Task: estimate the DFT (r2SCAN) result for Nb3Co8Pt in P3m1.
Answer: Co–Co nearest-neighbor distance 2.33 angstrom, Nb–Co nearest-neighbor distance 2.74 angstrom and Co–Pt nearest-neighbor distance 2.77 angstrom

Task: estimate the DFT (r2SCAN) result for Ta4ZnGeC2 in P-6m2.
Answer: Ta–C nearest-neighbor distance 2.17 angstrom, Ta–Ge nearest-neighbor distance 2.69 angstrom and Ta–Zn nearest-neighbor distance 2.83 angstrom

Q: What does DFT (r2SCAN) give for LiBaAlF6 in P2_1/c?
A: The Al–F nearest-neighbor distance is 1.77 angstrom, the Li–F nearest-neighbor distance is 1.82 angstrom and the Ba–F nearest-neighbor distance is 2.62 angstrom.

Task: estimate the DFT (r2SCAN) result for Y2Mg in Cmcm.
Answer: Y–Mg nearest-neighbor distance 3.29 angstrom

Task: estimate the r²SCAN+rVV10 result for C4H3N3O4 in P2_1/c.
Answer: H–N nearest-neighbor distance 1.03 angstrom, C–H nearest-neighbor distance 1.08 angstrom, C–O nearest-neighbor distance 1.22 angstrom, O–N nearest-neighbor distance 1.23 angstrom and C–C nearest-neighbor distance 1.37 angstrom

Q: What does DFT (r2SCAN) give for LaAg3Sn2 in C2/m?
A: The Ag–Sn nearest-neighbor distance is 2.77 angstrom, the Ag–Ag nearest-neighbor distance is 2.78 angstrom and the La–Ag nearest-neighbor distance is 3.29 angstrom.

Task: estimate the r²SCAN+rVV10 result for Sr2Sn2As2P in C2/m.
Answer: Sn–P nearest-neighbor distance 2.63 angstrom, Sn–As nearest-neighbor distance 2.67 angstrom and Sr–P nearest-neighbor distance 3.06 angstrom

Q: What does r²SCAN+rVV10 give for KHg2Cl5 in Cmcm?
A: The Hg–Cl nearest-neighbor distance is 2.51 angstrom and the K–Cl nearest-neighbor distance is 3.05 angstrom.

Q: What does r²SCAN+rVV10 give for C16H10BrNO3 in P-1?
A: The H–N nearest-neighbor distance is 1.02 angstrom, the C–H nearest-neighbor distance is 1.08 angstrom, the C–O nearest-neighbor distance is 1.22 angstrom, the C–C nearest-neighbor distance is 1.35 angstrom and the C–Br nearest-neighbor distance is 1.91 angstrom.

Q: What does DFT (r2SCAN) give for Ca5SiO4(PO4)2 in P2_12_12_1?
A: The P–O nearest-neighbor distance is 1.54 angstrom, the Si–O nearest-neighbor distance is 1.63 angstrom and the Ca–O nearest-neighbor distance is 2.27 angstrom.

Q: What does DFT (r2SCAN) give for ordered Hf2.5Ti0.5In2 in P4/mmm?
A: The Hf–Ti nearest-neighbor distance is 3.01 angstrom, the Hf–Hf nearest-neighbor distance is 3.09 angstrom and the In–In nearest-neighbor distance is 3.09 angstrom.

Q: What does DFT (r2SCAN) give for PdCu2Al3 in P4/mmm?
A: The Cu–Al nearest-neighbor distance is 2.56 angstrom and the Pd–Al nearest-neighbor distance is 2.62 angstrom.

Task: estimate the r²SCAN+rVV10 result for C14H14MnN10 in P2_1/c.
Answer: C–H nearest-neighbor distance 1.08 angstrom, N–N nearest-neighbor distance 1.17 angstrom, C–N nearest-neighbor distance 1.30 angstrom, C–C nearest-neighbor distance 1.38 angstrom and Mn–N nearest-neighbor distance 2.14 angstrom

Q: What does DFT (r2SCAN) give for Sr2PdCu3Sb4 in P-4m2?
A: The Cu–Sb nearest-neighbor distance is 2.57 angstrom, the Pd–Sb nearest-neighbor distance is 2.69 angstrom and the Sr–Pd nearest-neighbor distance is 3.43 angstrom.

Q: What does DFT (r2SCAN) give for ScZr3Fe8 in R3m?
A: The Fe–Fe nearest-neighbor distance is 2.50 angstrom, the Zr–Fe nearest-neighbor distance is 2.92 angstrom and the Sc–Fe nearest-neighbor distance is 2.93 angstrom.

Q: What does r²SCAN+rVV10 give for K2LiIrCl6 in P-3m1?
A: The Ir–Cl nearest-neighbor distance is 2.36 angstrom, the Li–Cl nearest-neighbor distance is 2.50 angstrom and the K–Cl nearest-neighbor distance is 3.30 angstrom.

Task: estimate the r²SCAN+rVV10 result for TlCaPS4 in P2_1/m.
Answer: P–S nearest-neighbor distance 2.03 angstrom, Ca–S nearest-neighbor distance 2.83 angstrom and Tl–S nearest-neighbor distance 3.20 angstrom

Q: What does DFT (r2SCAN) give for DyNi4Cd in F-43m?
A: The Ni–Ni nearest-neighbor distance is 2.44 angstrom, the Dy–Ni nearest-neighbor distance is 2.88 angstrom and the Ni–Cd nearest-neighbor distance is 2.88 angstrom.

Q: What does r²SCAN+rVV10 give for CuV4Te8 in F-43m?
A: The Cu–Te nearest-neighbor distance is 2.54 angstrom and the V–Te nearest-neighbor distance is 2.65 angstrom.

Task: estimate the DFT (r2SCAN) result for AgAu5Sn in C2/c.
Answer: Au–Au nearest-neighbor distance 2.76 angstrom, Au–Sn nearest-neighbor distance 2.78 angstrom and Ag–Au nearest-neighbor distance 2.85 angstrom

Q: What does DFT (r2SCAN) give for Fe2Ni in Cmcm?
A: The Fe–Ni nearest-neighbor distance is 2.46 angstrom and the Fe–Fe nearest-neighbor distance is 2.47 angstrom.

Q: What does DFT (r2SCAN) give for Fe2NiCu in Pmmm?
A: The Fe–Fe nearest-neighbor distance is 2.44 angstrom and the Ni–Cu nearest-neighbor distance is 2.49 angstrom.

Q: What does DFT (r2SCAN) give for MgZnIn in P63/mmc?
A: The Zn–Zn nearest-neighbor distance is 2.62 angstrom, the Zn–In nearest-neighbor distance is 2.76 angstrom, the Mg–Zn nearest-neighbor distance is 3.01 angstrom and the Mg–In nearest-neighbor distance is 3.02 angstrom.

Q: What does DFT (r2SCAN) give for Np2ClF5 in Immm?
A: The Np–F nearest-neighbor distance is 2.25 angstrom and the Np–Cl nearest-neighbor distance is 3.13 angstrom.